Relaxed structures from a DFT study of these cases:
- C on O's site with added H near the interface of amorphous HfO2 on amorphous InGaZn4O7
- C on O's site near the interface of amorphous HfO2 on amorphous InGaZn4O7

They can include metastable forms and reference structures, such as a clean host or a free molecule. Learned potentials proposed many of the starting structures, and made any amorphous part.

A periodic cell (CGa11Hf40In11O156Zn44, charge +3, net moment 1 μB), relaxed in r2SCAN:
263
Lattice="11 0 0 0 11 0 0 0 26.5684" pbc="T T T"
O 4.366 8.576 0.134
O 10.96 7.074 0.538
O 2.942 6.433 0.646
In 1.522 2.434 0.886
O 6.761 8.924 0.907
O 9.719 9.442 0.896
Zn 7.329 7.064 1.082
Zn 0.164 10.732 1.06
O 6.168 5.516 1.313
Zn 2.826 8.316 1.42
Zn 5.894 1.749 1.453
O 1.315 4.406 1.489
O 1.826 9.892 1.607
In 7.984 10.464 1.566
O 5.16 10.929 1.562
Zn 4.406 5.955 1.94
O 10.891 1.504 2.039
Zn 10.19 7.869 2.163
Zn 3.32 10.979 2.203
O 7.797 1.376 2.319
O 2.625 1.777 2.538
Zn 5.525 9.085 2.481
O 5.408 3.213 2.593
O 8.905 4.053 2.639
Ga 9.316 2.289 2.733
Zn 6.938 4.329 2.669
O 8.444 7.155 2.752
O 4.215 7.758 2.859
Zn 1.48 5.076 3.258
O 3.464 5.354 3.593
O 0.128 6.432 3.641
O 7.044 9.868 3.584
In 3.743 3.153 3.747
Zn 0.989 1.746 3.808
O 10.243 9.069 3.957
In 9.104 5.598 4.082
O 3.976 10.532 4.074
Zn 8.167 8.497 4.29
Zn 5.802 0.15 4.393
O 9.951 1.797 4.478
O 1.727 3.438 4.483
Ga 3.67 6.988 4.543
O 7.13 4.859 4.611
Zn 10.132 10.863 4.647
O 2.207 8.26 4.731
Ga 0.407 7.853 4.777
O 5.083 2.003 4.997
O 1.194 0.169 5.237
Ga 2.72 9.993 5.217
Zn 6.376 3.341 5.414
O 8.362 7.147 5.666
O 5.064 7.327 5.701
O 10.086 4.79 5.837
Zn 1.06 4.465 6.005
Zn 9.549 2.914 6.072
Zn 6.551 6.112 6.054
O 2.356 5.916 6.218
O 8.97 10.541 6.17
O 6.016 10.809 6.43
O 0.119 7.776 6.615
Zn 4.691 1.332 6.726
O 7.731 2.429 6.747
O 5.324 4.456 6.849
Zn 5.377 8.921 6.759
Ga 1.038 1.007 6.934
O 3.35 9.404 6.93
Ga 7.66 0.536 6.963
O 0.324 2.68 7.061
Zn 9.856 9.227 7.167
O 2.877 1.08 7.336
In 9.502 6.323 7.278
Zn 2.111 7.621 7.272
Zn 3.696 5.259 7.439
O 7.599 5.523 7.929
C 0.373 10.541 8.225
In 6.587 3.682 8.372
O 6.258 8.326 8.416
Ga 2.985 10.549 8.435
O 5.233 2.039 8.483
O 1.302 9.563 8.564
O 10.577 5.241 8.723
O 3.372 6.966 8.71
O 9.292 8.221 8.743
O 7.785 0.323 8.781
Zn 0.498 3.522 8.86
O 2.466 4.133 8.945
Zn 3.417 2.494 9.224
O 10.617 10.803 9.345
In 6.794 6.521 9.573
O 4.358 10.239 9.649
Zn 5.87 0.7 9.664
Zn 4.582 8.267 9.652
O 2.323 0.869 9.832
In 7.61 9.417 9.786
O 5.302 5.04 10.013
O 10.571 2.258 10.124
In 10.792 8.849 10.221
Zn 8.462 1.549 10.379
O 7.39 3.241 10.382
In 3.174 5.636 10.364
Ga 10.333 5.891 10.38
Ga 0.703 0.834 10.656
O 8.514 6.228 10.849
O 0.688 7.099 10.772
O 6.328 8.074 10.962
O 7.005 0.16 11.113
O 4.186 2.239 11.069
Zn 5.588 3.559 11.364
O 9.063 9.084 11.382
In 3.521 0.11 11.523
O 3.755 7.466 11.503
Zn 8.392 4.415 11.619
O 1.399 10.029 11.614
O 10.467 4.65 11.732
Zn 2.014 8.165 11.998
Zn 10.564 2.805 12.077
O 2.39 4.772 12.123
Zn 2.748 2.777 12.332
O 1.074 1.61 12.41
O 9.054 1.581 12.417
Zn 8.298 7.53 12.472
Ga 5.218 8.066 12.578
O 4.805 9.872 12.633
Zn 8.986 10.599 12.567
Zn 6.327 0.082 12.938
Zn 0.62 5.538 13.058
O 5.094 4.108 13.208
O 3.726 1.02 13.433
O 6.598 7.126 13.446
O 8.171 4.156 13.506
O 1.462 7.239 13.579
Zn 1.024 10.911 13.672
Zn 3.438 5.028 13.792
O 9.553 6.712 13.796
O 6.511 1.79 13.902
Zn 6.482 5.162 13.918
O 7.569 9.928 13.878
O 10.3 9.98 13.911
Ga 8.264 2.35 14.017
O 2.776 3.171 14.326
Zn 10.756 8.137 14.308
O 10.884 4.256 14.494
O 4.557 8.173 14.592
Zn 4.072 10.33 14.599
Hf 4.74 2.3 14.723
O 2.21 9.728 14.736
O 9.43 1.588 15.243
Hf 1.066 2.774 15.189
Hf 9.24 5.292 15.258
Hf 2.582 7.75 15.321
O 1.067 0.861 15.47
O 2.991 5.771 15.49
Hf 8.821 10.296 15.453
O 7.223 5.856 15.605
Hf 6.447 7.76 15.604
O 4.727 0.713 16.004
O 8.384 8.385 16.036
O 8.168 3.716 16.127
O 4.953 3.815 16.065
O 0.671 7.833 16.061
O 7.55 0.458 16.525
O 10.364 9.933 16.683
Hf 1.386 10.288 16.847
O 1.783 3.385 16.87
O 9.762 6.013 17.021
O 5.331 6.611 16.986
O 2.966 8.835 17.034
O 5.844 9.148 16.966
Hf 8.732 2.081 17.234
Hf 3.334 4.742 17.257
Hf 6.583 4.678 17.364
Hf 10.259 7.938 17.54
Hf 5.822 0.109 17.663
O 1.891 0.76 18.04
O 10.223 3.503 18.018
Hf 4.441 7.982 18.193
O 10.123 1.011 18.328
O 7.203 2.875 18.285
O 2.969 6.36 18.402
O 4.876 4.341 18.528
Hf 0.834 2.317 18.606
O 0.656 9.187 18.593
O 7.653 5.794 18.665
O 8.843 8.649 18.909
O 4.667 9.939 18.946
O 7.425 0.305 19.006
O 0.135 6.65 19.144
O 5.074 1.54 19.206
O 2.281 3.885 19.209
Hf 9.526 5.114 19.168
Hf 9.25 10.622 19.613
O 5.605 7.465 19.819
Hf 4.163 3.293 20.121
Hf 1.732 5.69 20.168
Hf 7.152 2.022 20.322
O 8.614 3.621 20.348
Hf 7.642 7.728 20.295
Hf 1.124 8.928 20.479
Hf 4.349 0.036 20.572
O 0.558 2.046 20.559
O 2.381 10.453 20.617
O 2.647 7.577 20.75
O 10.873 4.683 20.769
O 8.902 1.134 20.875
O 8.898 6.39 20.925
O 10.799 10.388 21.021
O 5.874 3.453 21.123
O 3.323 1.754 21.179
O 3.502 4.985 21.239
O 8.28 9.529 21.258
O 6.13 0.563 21.46
Hf 9.909 2.76 21.633
Hf 4.669 7.369 21.686
Hf 1.567 0.849 21.913
O 4.688 9.457 21.858
O 10.928 7.944 22.01
O 6.68 7.987 22.165
O 1.349 5.864 22.343
Hf 10.131 5.918 22.504
O 5.721 5.885 22.639
O 7.841 2.568 22.678
Hf 6.553 10.04 22.723
O 1.649 3.101 22.936
Hf 9.895 9.864 22.876
O 10.799 1.134 23.004
Hf 6.491 4.074 23.01
O 1.485 9.705 22.955
O 10.249 3.952 23.25
Hf 2.851 4.566 23.166
O 3.56 7.304 23.374
Hf 1.524 7.668 23.426
O 8.225 5.477 23.453
O 8.26 10.879 23.549
O 4.568 3.461 23.647
O 2.473 0.893 23.762
O 8.837 8.242 23.757
Hf 7.078 7.083 24.101
O 5.689 0.584 24.249
O 10.938 6.72 24.45
O 6.034 8.893 24.505
Hf 0.431 2.468 24.567
Hf 7.714 1.478 24.673
O 2.42 5.648 24.842
O 10.734 9.69 24.773
Hf 4.05 1.849 24.887
Zn 9.066 4.158 24.941
O 7.135 3.549 24.99
Hf 1.816 10.407 24.975
O 9.484 2.077 25.175
O 2.122 8.404 25.25
O 5.583 6.093 25.252
Hf 3.885 7.127 25.461
O 2.333 2.901 25.565
Hf 9.849 8.07 25.639
O 3.62 0.007 25.831
O 10.905 4.114 25.765
O 8.182 6.982 25.896
O 0.811 0.848 26.054
Hf 5.519 10.155 26.084
O 7.249 0.357 26.324
Zn 5.871 4.37 26.284
O 5.067 2.577 26.424
Hf 1.088 5.581 26.433

A periodic cell (CGa11Hf40In11O156Zn44, charge +3, net moment 1 μB), relaxed in r2SCAN:
263
Lattice="11 0 0 0 11 0 0 0 26.5684" pbc="T T T"
O 4.41 8.613 0.1
O 2.975 6.467 0.64
O 10.982 7.1 0.574
In 1.443 2.519 0.837
O 6.786 8.955 0.889
O 9.739 9.458 0.92
Zn 0.151 10.777 1.001
Zn 7.351 7.103 1.09
O 6.181 5.557 1.317
Zn 2.837 8.361 1.342
Zn 5.933 1.784 1.409
O 1.859 9.958 1.44
O 1.33 4.481 1.492
O 5.182 10.988 1.481
In 8.008 10.49 1.562
Zn 4.405 5.97 1.936
O 10.845 1.546 1.99
Zn 3.333 0.041 2.102
Zn 10.232 7.907 2.211
O 7.766 1.417 2.304
Zn 5.532 9.169 2.438
O 2.611 1.819 2.453
O 5.349 3.258 2.5
O 8.88 4.083 2.647
Ga 9.287 2.321 2.731
Zn 6.908 4.342 2.671
O 8.465 7.204 2.76
O 4.242 7.814 2.785
Zn 1.495 5.159 3.248
O 7.081 9.914 3.553
Zn 0.98 1.762 3.69
In 3.717 3.174 3.701
O 3.466 5.432 3.651
O 0.13 6.456 3.739
O 4.024 10.507 3.95
O 10.286 9.078 4.024
In 9.058 5.639 4.086
Zn 8.173 8.54 4.304
Zn 5.82 0.199 4.351
O 1.704 3.447 4.417
O 9.941 1.801 4.46
Ga 3.741 7.132 4.462
O 7.075 4.87 4.592
Zn 10.128 10.875 4.677
O 2.239 8.284 4.761
Ga 0.443 7.87 4.891
O 5.034 2.032 4.975
O 1.299 0.248 5.099
Ga 2.798 10.019 5.168
Zn 6.361 3.339 5.428
O 8.278 7.172 5.665
O 5.062 7.4 5.688
Zn 0.903 4.438 5.884
O 9.957 4.811 5.856
Zn 6.499 6.131 6.045
Zn 9.478 2.914 6.051
O 8.998 10.589 6.222
O 6.08 10.855 6.343
O 2.144 5.771 6.448
Ga 1.167 1.189 6.698
Zn 4.72 1.292 6.728
O 0.039 7.798 6.709
Zn 5.405 9.002 6.736
O 7.704 2.444 6.757
O 5.354 4.477 6.832
O 3.518 9.781 6.878
Ga 7.655 0.555 7.029
O 0.295 2.749 6.981
Zn 3.608 4.939 7.277
In 9.411 6.393 7.284
O 2.872 1.333 7.409
Zn 9.831 9.351 7.351
Zn 1.57 7.024 7.832
O 7.607 5.516 7.975
C 0.45 10.659 7.966
In 6.577 3.664 8.409
O 6.265 8.332 8.371
Ga 2.991 10.696 8.426
O 5.256 2.009 8.476
O 1.24 9.74 8.472
Zn 0.654 3.828 8.682
O 10.843 5.627 8.675
O 7.742 0.297 8.826
O 2.599 4.158 8.881
O 9.3 8.366 8.893
O 3.081 7.152 9.071
Zn 3.398 2.454 9.264
Zn 4.548 8.344 9.476
Ga 0.345 0.962 9.636
In 6.751 6.504 9.611
O 4.266 10.287 9.683
O 10.692 2.617 9.84
Zn 5.677 0.791 9.915
O 2.163 0.866 9.884
In 7.53 9.408 9.883
O 5.313 4.963 9.96
Zn 8.304 1.43 10.428
O 7.379 3.196 10.39
In 3.268 5.55 10.44
Ga 10.302 5.941 10.418
In 10.71 8.996 10.534
O 10.12 10.975 10.518
O 8.463 6.164 10.847
O 0.55 7.189 10.921
O 5.998 8.015 10.874
O 4.244 2.1 11.026
O 6.924 0.076 11.197
Zn 5.621 3.49 11.384
O 8.813 8.957 11.581
In 3.291 10.965 11.596
Zn 8.428 4.323 11.661
O 10.439 4.61 11.693
Zn 10.778 2.698 11.841
O 1.531 9.76 11.799
O 2.296 4.565 12.032
O 3.716 6.876 12.133
Zn 2.072 7.944 12.101
O 9.065 1.72 12.316
Zn 9.243 10.748 12.342
Zn 2.818 2.669 12.404
Zn 8.282 7.395 12.584
Ga 5.144 7.965 12.642
O 4.705 9.763 12.607
O 1.053 1.824 12.95
Zn 6.337 10.834 13.036
Zn 0.536 5.468 13.102
O 5.136 4.06 13.163
O 3.719 0.984 13.437
O 6.548 7.033 13.431
O 8.171 4.166 13.567
Zn 3.471 5.167 13.578
O 1.372 7.144 13.71
Zn 0.983 10.918 13.723
O 6.545 1.669 13.833
Ga 8.267 2.345 13.924
O 9.572 6.675 13.859
O 10.187 10.002 13.856
Zn 6.46 5.104 14.03
Zn 10.74 8.154 14.33
O 7.168 9.605 14.299
O 2.961 3.243 14.394
O 10.918 4.268 14.613
Zn 4.061 10.29 14.635
Hf 4.807 2.274 14.702
O 4.527 8.226 14.702
O 2.159 9.743 14.818
Hf 1.155 2.724 14.997
O 9.332 1.536 15.187
Hf 9.281 5.285 15.351
O 3.096 5.783 15.409
Hf 2.566 7.734 15.374
Hf 8.749 10.333 15.399
Hf 6.518 7.862 15.543
O 1.001 0.887 15.609
O 7.279 5.917 15.637
O 4.747 0.697 16.01
O 5.128 3.807 16.023
O 0.648 7.906 16.124
O 8.485 8.349 16.117
O 8.205 3.763 16.207
O 7.536 0.479 16.545
O 10.286 9.993 16.605
O 1.842 3.347 16.814
Hf 1.335 10.297 16.872
O 5.362 6.571 17.008
O 5.877 9.111 17.012
Hf 3.396 4.678 17.103
O 9.817 6.021 17.138
O 2.912 8.796 17.132
Hf 8.749 2.078 17.219
Hf 6.609 4.728 17.384
Hf 10.129 8.026 17.468
Hf 5.84 0.077 17.662
O 1.96 0.712 18.092
O 10.248 3.513 18.07
Hf 4.455 7.932 18.177
O 10.159 1.023 18.296
O 7.251 2.873 18.319
O 2.964 6.245 18.313
Hf 0.912 2.313 18.518
O 4.886 4.272 18.487
O 0.381 9.374 18.624
O 7.688 5.835 18.762
O 8.781 8.656 18.922
O 7.489 0.274 19.002
O 4.709 9.888 18.956
O 5.099 1.493 19.204
O 2.31 3.799 19.238
Hf 9.574 5.106 19.195
O 0.271 6.825 19.317
Hf 9.353 10.602 19.57
O 5.628 7.416 19.809
Hf 4.181 3.227 20.071
Hf 1.843 5.67 20.083
Hf 7.201 1.977 20.28
Hf 7.664 7.646 20.258
O 8.637 3.628 20.388
Hf 1.075 8.764 20.368
O 0.619 1.992 20.522
O 2.751 7.567 20.618
O 2.398 10.298 20.58
Hf 4.358 10.965 20.558
O 10.943 4.663 20.748
O 8.966 1.114 20.853
O 8.968 6.374 20.973
O 10.875 10.331 21.048
O 5.901 3.396 21.101
O 3.329 1.665 21.174
O 3.602 5.019 21.177
O 8.35 9.503 21.288
O 6.17 0.512 21.427
Hf 9.998 2.727 21.572
Hf 4.699 7.355 21.643
Hf 1.577 0.71 21.822
O 4.728 9.419 21.875
O 6.724 7.945 22.131
O 10.968 7.958 22.059
O 1.415 5.922 22.312
Hf 10.242 5.882 22.47
O 5.769 5.863 22.644
O 7.888 2.527 22.715
Hf 6.633 9.995 22.652
Hf 9.917 9.816 22.849
Hf 6.531 4.038 22.939
O 10.852 1.152 22.964
O 1.787 3.253 22.983
O 1.589 9.716 23.02
Hf 2.994 4.698 23.129
O 10.345 3.923 23.211
O 3.58 7.254 23.347
O 8.284 5.398 23.51
Hf 1.553 7.693 23.455
O 4.643 3.467 23.619
O 8.305 10.833 23.567
O 2.394 0.972 23.766
O 8.879 8.19 23.756
Hf 7.126 7.06 24.076
O 5.742 0.602 24.233
Hf 0.579 2.472 24.473
O 10.996 6.693 24.498
O 6.087 8.873 24.474
Hf 7.761 1.442 24.63
Hf 4.05 1.848 24.784
O 10.766 9.658 24.773
Zn 9.144 4.094 24.863
O 2.49 5.654 24.863
O 7.152 3.514 25.009
Hf 1.837 10.416 25.003
O 9.531 2.144 25.121
O 5.622 6.101 25.247
O 2.164 8.4 25.277
Hf 3.933 7.149 25.446
O 2.459 2.872 25.615
Hf 9.871 8.057 25.651
O 3.676 0.025 25.753
O 0.028 4.071 25.757
O 8.195 6.986 25.905
O 0.805 0.885 26.018
Hf 5.578 10.169 26.022
O 7.313 0.356 26.303
O 5.213 2.627 26.332
Zn 5.931 4.442 26.268
Hf 1.118 5.631 26.404

A periodic cell (CGa11Hf40In11O156Zn44, charge +3, net moment 1 μB), relaxed in r2SCAN:
263
Lattice="11 0 0 0 11 0 0 0 26.5684" pbc="T T T"
O 4.413 8.607 0.103
O 2.988 6.447 0.648
O 0.001 7.08 0.571
In 1.441 2.492 0.876
O 6.789 8.932 0.887
O 9.749 9.426 0.944
Zn 0.145 10.76 1.018
Zn 7.353 7.081 1.081
O 6.186 5.538 1.33
Zn 2.835 8.341 1.34
Zn 5.94 1.774 1.413
O 1.866 9.945 1.417
O 1.334 4.461 1.505
O 5.199 10.976 1.472
In 8.014 10.461 1.568
O 10.853 1.511 2.025
Zn 4.41 5.951 1.955
Zn 3.343 0.033 2.069
Zn 10.26 7.873 2.216
O 7.758 1.379 2.345
Zn 5.522 9.15 2.429
O 2.596 1.784 2.504
O 5.341 3.244 2.505
O 8.892 4.035 2.642
Zn 6.915 4.309 2.671
O 8.492 7.155 2.744
Ga 9.291 2.272 2.759
O 4.223 7.804 2.788
Zn 1.515 5.146 3.257
O 7.097 9.863 3.542
In 3.732 3.142 3.732
O 3.476 5.422 3.675
O 0.152 6.466 3.724
Zn 0.978 1.74 3.765
O 4.049 10.51 3.902
In 9.087 5.594 4.067
O 10.273 9.07 4.08
Zn 5.866 0.194 4.32
Zn 8.174 8.47 4.261
O 1.719 3.441 4.426
O 9.96 1.759 4.487
Ga 3.74 7.131 4.475
O 7.111 4.826 4.589
O 2.247 8.297 4.816
Zn 10.19 10.84 4.797
Ga 0.449 7.855 4.916
O 5.082 1.997 4.976
Ga 2.841 10.043 5.143
O 1.316 0.229 5.285
Zn 6.411 3.298 5.447
O 8.267 7.147 5.665
O 5.104 7.391 5.651
O 9.993 4.779 5.829
Zn 0.949 4.421 5.909
Zn 6.494 6.088 6.011
Zn 9.538 2.882 6.076
O 6.286 10.841 6.281
O 2.162 5.774 6.474
O 9.354 10.754 6.545
Zn 4.834 1.235 6.731
O 10.995 7.709 6.71
Zn 5.566 8.988 6.663
O 7.765 2.451 6.785
O 5.369 4.458 6.815
O 3.766 9.878 6.75
Ga 1.199 1.182 6.906
O 0.34 2.777 7.024
Ga 7.78 0.572 7.085
Zn 3.623 4.904 7.268
In 9.4 6.3 7.264
O 2.973 1.414 7.447
Zn 9.717 9.159 7.436
Zn 1.511 6.936 7.911
O 7.613 5.483 7.98
C 1.237 10.459 8.263
Ga 3.161 10.678 8.308
In 6.587 3.666 8.424
O 6.22 8.332 8.378
O 5.317 2 8.472
O 0.577 9.443 8.512
Zn 0.672 3.827 8.743
O 10.851 5.623 8.696
O 7.678 0.297 8.875
O 2.615 4.172 8.895
O 9.119 8.211 8.966
O 3.022 7.195 9.135
Zn 3.439 2.454 9.243
Zn 4.526 8.351 9.479
In 6.79 6.538 9.591
Ga 0.351 1.008 9.672
O 4.301 10.331 9.692
O 10.615 2.636 9.852
O 5.336 4.993 9.948
In 7.462 9.421 9.925
Zn 5.705 0.846 9.982
O 2.125 1.008 10.038
Zn 8.342 1.448 10.418
O 7.384 3.195 10.408
In 3.293 5.552 10.45
Ga 10.263 5.942 10.429
O 10.076 10.975 10.417
In 10.63 8.982 10.594
O 8.435 6.145 10.891
O 5.979 8.016 10.88
O 4.282 2.127 11.012
O 0.493 7.186 10.959
O 6.951 0.096 11.26
Zn 5.631 3.529 11.389
O 8.766 8.974 11.622
In 3.263 10.952 11.588
Zn 8.42 4.308 11.689
O 10.432 4.615 11.711
O 1.499 9.75 11.767
Zn 10.787 2.718 11.867
O 2.301 4.557 12.027
Zn 2.057 7.939 12.072
O 3.706 6.874 12.15
O 9.079 1.736 12.331
Zn 9.185 10.774 12.332
Zn 2.823 2.662 12.392
Zn 8.264 7.383 12.605
O 4.684 9.764 12.604
Ga 5.13 7.968 12.652
O 1.049 1.838 12.98
Zn 0.514 5.497 13.11
Zn 6.303 10.846 13.07
O 5.136 4.071 13.169
O 3.729 0.998 13.418
O 6.529 7.036 13.45
O 8.171 4.173 13.597
Zn 3.46 5.17 13.576
O 1.365 7.166 13.705
Zn 0.951 10.947 13.749
O 10.165 10.025 13.843
O 6.549 1.68 13.857
Ga 8.27 2.35 13.939
O 9.57 6.686 13.874
Zn 6.451 5.104 14.06
Zn 10.735 8.178 14.329
O 7.148 9.611 14.321
O 2.964 3.25 14.401
O 10.921 4.288 14.63
Zn 4.042 10.305 14.638
Hf 4.805 2.284 14.707
O 4.516 8.247 14.712
O 2.139 9.765 14.82
Hf 1.161 2.747 15.014
O 9.329 1.541 15.205
Hf 9.28 5.295 15.369
O 3.09 5.798 15.408
Hf 2.554 7.748 15.367
Hf 8.739 10.341 15.405
O 0.998 0.913 15.636
Hf 6.508 7.87 15.553
O 7.279 5.928 15.656
O 4.738 0.704 16.014
O 5.139 3.82 16.022
O 0.639 7.902 16.124
O 8.48 8.357 16.125
O 8.21 3.774 16.231
O 7.531 0.483 16.557
O 10.289 9.998 16.595
O 1.854 3.367 16.833
Hf 1.332 10.31 16.886
O 5.346 6.569 17.014
O 5.871 9.113 17.026
Hf 3.406 4.7 17.102
O 2.901 8.803 17.134
Hf 8.75 2.08 17.233
O 9.814 6.028 17.16
Hf 6.609 4.729 17.397
Hf 10.124 8.036 17.468
Hf 5.834 0.081 17.67
O 1.965 0.719 18.109
O 10.251 3.514 18.083
Hf 4.444 7.937 18.184
O 10.159 1.022 18.306
O 7.248 2.873 18.331
O 2.962 6.249 18.326
Hf 0.916 2.319 18.533
O 4.883 4.269 18.492
O 0.369 9.385 18.628
O 7.683 5.838 18.778
O 8.778 8.658 18.927
O 7.485 0.272 19.012
O 4.698 9.892 18.963
O 5.097 1.492 19.215
Hf 9.572 5.106 19.208
O 2.306 3.795 19.268
O 0.282 6.836 19.338
Hf 9.352 10.601 19.581
O 5.624 7.418 19.811
Hf 4.18 3.223 20.078
Hf 1.845 5.669 20.098
Hf 7.199 1.973 20.291
Hf 7.662 7.64 20.259
O 8.636 3.626 20.399
Hf 1.069 8.758 20.37
O 0.618 1.988 20.536
O 2.75 7.569 20.634
O 2.396 10.294 20.595
Hf 4.354 10.961 20.57
O 10.942 4.663 20.757
O 8.964 1.111 20.862
O 8.973 6.376 20.979
O 5.899 3.392 21.112
O 10.874 10.326 21.059
O 3.329 1.661 21.19
O 3.614 5.027 21.183
O 8.35 9.499 21.297
O 6.169 0.508 21.437
Hf 9.997 2.722 21.583
Hf 4.701 7.346 21.647
Hf 1.576 0.705 21.838
O 4.73 9.412 21.883
O 6.727 7.934 22.133
O 10.973 7.956 22.067
O 1.421 5.916 22.318
Hf 10.247 5.879 22.477
O 7.889 2.519 22.722
O 5.772 5.856 22.657
Hf 6.638 9.985 22.654
Hf 6.535 4.03 22.949
Hf 9.921 9.81 22.861
O 10.851 1.15 22.976
O 1.797 3.253 23.008
O 1.585 9.717 23.039
Hf 3.007 4.699 23.134
O 10.35 3.918 23.22
O 3.586 7.243 23.356
O 8.289 5.391 23.508
Hf 1.562 7.691 23.457
O 4.648 3.462 23.636
O 8.306 10.826 23.575
O 2.384 0.97 23.79
O 8.886 8.18 23.76
Hf 7.131 7.052 24.079
O 5.743 0.598 24.25
Hf 0.584 2.464 24.49
O 0.006 6.685 24.495
O 6.096 8.865 24.476
Hf 7.759 1.433 24.638
Hf 4.047 1.848 24.806
O 10.763 9.652 24.791
Zn 9.144 4.086 24.866
O 2.502 5.638 24.873
O 7.166 3.511 25.017
Hf 1.836 10.408 25.025
O 9.532 2.137 25.13
O 5.632 6.095 25.261
O 2.168 8.388 25.283
Hf 3.939 7.137 25.455
O 2.454 2.861 25.652
Hf 9.883 8.038 25.655
O 3.679 0.019 25.766
O 0.021 4.065 25.763
O 8.209 6.965 25.905
O 0.798 0.876 26.039
Hf 5.585 10.161 26.023
O 7.329 0.342 26.313
O 5.217 2.616 26.344
Zn 5.932 4.429 26.273
Hf 1.131 5.604 26.41
